First-principles data

Q: What does rev-vdW-DF2//r²SCAN+rVV10 give for SiH3(NMe2) adsorbed on bare α-quartz SiO2(0001), closed by siloxane bridges (0.70 intact molecules per nm²) (remark: not checked against measurements)?
A: The E_ads (negative for stable adsorption) is -0.39 eV.

Q: What does HSE06 on r²SCAN geometries give for an O atom (bonded to 1 In, 1 Ga and 1 Zn at 1.93 to 2.06 Å) in a-InGaZnO4 (quenched structure 6, no defects) (remark: such values missed their lab check; a learned potential made the glass)?
A: The ¹⁷O QCC (C_Q) is 4.88 MHz.

Q: What does rev-vdW-DF2 with HSE06 band edges give for the hydrogen interstitial (H_i) in tetragonal lead titanium oxide (P4mm, tetragonal) (Δμi = 0 for all elements, relative to the elemental phases) (remark: a lower state may be missing; not checked against measurements)?
A: The defect formation energy at mid-gap is 0.32 eV and the favoured charge state with the Fermi energy at the middle of the band gap is 1 e.

Q: What does one-shot HSE06 on r²SCAN+rVV10 orbitals and geometries give for a free-standing (112) film of 8 cation layers cut from tetragonal (P42/nmc) Hf0.5Zr0.5O2 (indexed on a 3.6 × 3.6 × 5.2 Å cell, Hf and Zr in alternate planes, at -3% biaxial strain, bare) (remark: not checked against measurements; the film left that phase as it relaxed, and what it became depends on the search; the k-mesh can miss a band edge)?
A: The ionisation potential averaged over the two faces is 6.90 eV, the Eea averaged over the two sides is 2.25 eV and the calculated band gap (counting any surface states) is 4.65 eV.

Task: estimate the HSE06 on r²SCAN geometries result for an O atom (bonded to 1 In and 3 Zn at 1.95 to 2.28 Å) in amorphous indium-zinc oxide (1:3 In:Zn) (quenched structure 4, no defects) (remark: such values missed their lab check; a learned potential made the glass).
Answer: ¹⁷O QCC (C_Q) 3.41 MHz

Q: What does optB88-vdW//rev-vdW-DF2 give for CF3 adsorbed on Rh(111) with an I precoverage of 4.0 nm⁻² (A = 1.01 nm²) (remark: the same calculation in rev-vdW-DF2 missed its lab check on clean surfaces)?
A: The formation energy relative to HF(g), CH4(g) and H2(g) is 1.91 eV and the ΔΔE_ads vs. clean surface (positive = weaker binding) is -0.06 eV.

Q: What does HSE06 on r²SCAN geometries give for a Zn atom (neighbours O at 1.89, 1.98 and 2.01 Å; H at 1.72 Å; nearest metal Ga at 3.12 Å; 1.72 Å from the defect) at an O vacancy holding two H (charge 0; as two H on metals; the missing O was bonded to 1 In, 1 Ga and 2 Zn; nearest metals Zn at 1.9 Å, Ga at 1.9 Å, Zn at 2.2 Å, In at 2.8 Å and Ga at 3.4 Å) in amorphous InGaZnO_x (In/Ga/Zn molar ratio 3/1/2) (remark: such values missed their lab check; a learned potential made the glass; the sign means little, as η is near 1)?
A: The ⁶⁷Zn quadrupole coupling constant (C_Q) is -17.0 MHz and the quadrupolar asymmetry is 0.99.

Q: What does r²SCAN-D4//ωB97X-D3(BJ) give for RhO⁻ formation by electron attachment to gas-phase RhOF with loss of a neutral fluorine atom (remark: not checked against measurements)?
A: The thermochemical threshold Eth(0 K) is 2.62 eV.

Task: estimate the ωB97M-V//PBE0-D3(BJ) result for the gas-phase reaction RhCl(CO)2 → RhCl(CO) + CO (remark: not checked against measurements; unsure, as CCSD(T) disagrees; spin-orbit coupling is treated only roughly).
Answer: ΔH_rxn at 298 K 166.5 kJ mol⁻¹

Q: What does r²SCAN-D4//ωB97X-D3(BJ) give for gas-phase dissociative attachment (e + C2H5Br → CH3⁻ + CH2Br) (parent molecule: bromoethane) (remark: not checked against measurements)?
A: The thermochemical threshold Eth(0 K) is 3.59 eV.

Q: What does optB88-vdW//rev-vdW-DF2 give for the elementary step SiH2OC(CH3)(CHC(CH3)(O))(ads) → acac(ads) + SiH2(ads) on the Mo(321) surface (acac: acetylacetonate) (remark: not checked against measurements)?
A: The reaction energy relative to isolated adsorbed species, without coadsorbate interactions is -0.63 eV.

Task: estimate the CCSD(T)//ωB97X-D3(BJ) result for the gas-phase ion-pair formation e⁻ + AlF3(NHMe2) → AlF2(NHMe2)⁺ + F⁻ + e⁻ (remark: not checked against measurements).
Answer: thermochemical threshold Eth(0 K) 9.88 eV

Q: What does rev-vdW-DF2//r²SCAN+rVV10 give for an inhibitor layer of butylphosphonic acid (bound by BuPO3H2 → PC4H10O3* + ½ H2) on bare Cu(111) (1.48 nm² cell) (remark: r2SCAN+rVV10 missed its lab check on layers' densities and losses)?
A: The reaction energy per added molecule from 0 to 0.7 per nm² is -1.01 eV, the reaction energy per added molecule from 0.7 to 1.3 per nm² is -1.45 eV, the reaction energy per added molecule from 1.3 to 2 per nm² is -1.87 eV, the reaction energy per added molecule from 2 to 2.7 per nm² is -1.53 eV, the reaction energy per added molecule from 2.7 to 3.4 per nm² is -1.43 eV and the reaction energy per added molecule from 3.4 to 4 per nm² is -1.37 eV.

Q: What does DD-PBE0 on HSE06 geometries give for Ga on Si's site in 4H-SiC (P63mc) (4H polytype, charge 0, spin 1/2, on the hexagonal site of Si, about C1 symmetry, nucleus: C with 3 Si at 1.85 to 1.87 Å and 1 Ga at 2.06 Å, with the most spin)?
A: The ¹³C Fermi contact term a is 13.0 MHz, the anisotropic ¹³C HFC A_aniso (A∥ = A_iso + 2A_aniso) is 17.6 MHz and the net spin within the atom's Voronoi cell is 0.174 electrons.

Q: What does r²SCAN-D4//ωB97X-D3(BJ) give for gaseous MoF2(NH2)⁻ (triplet, anion of: amidodifluoromolybdenum) (remark: a ground state's spin is unsure)?
A: The quintet–triplet electronic energy gap (EQ − ET) is 0.05 eV.

Q: What does ωB97M-V/SMD//B3LYP-D4 give for the aqueous cleavage of the In-O bond of In(OH)2(H2O)-OSn(OH)3 (a cluster model of an oxide of In, Ga, Zn or Sn, such as IGZO or ITO) by water (extra explicit H2O: 3, medium: pure water, reaction: hydrolysis) (remark: this method missed its lab check; the metal has fewer neighbors than in many solids, so may react far more easily than its film; the metal may hold too few waters; ωB97M-V's barriers on metals are below measured ones; forms with a further bridge, which can be much lower, were left out)?
A: The ΔE‡_elec(gas) contribution to ΔG‡ (25 °C) is -0.5 kJ mol⁻¹, the continuum solvation correction ΔΔG_solv to the free-energy barrier at 25 °C is 24.4 kJ mol⁻¹, the ZPE part of the Gibbs barrier (25 °C) is 5.1 kJ mol⁻¹, the thermal enthalpy part of the Gibbs energy barrier at 25 °C is -6.9 kJ mol⁻¹ and the −TΔ‡S (25 °C) is 14.6 kJ mol⁻¹.